DFT results

We ran r2SCAN+U on Au5 O4 V1 (I4̄m2) and found that its density is 11.85 g/cm³, its energy above competing phases is 285 meV/atom and its states at Fermi level is 0.28 per eV per atom.
When Bi1 Mn2 Sb1 (P4mm) is calculated with r2SCAN, the calculated band gap is 0.00 eV.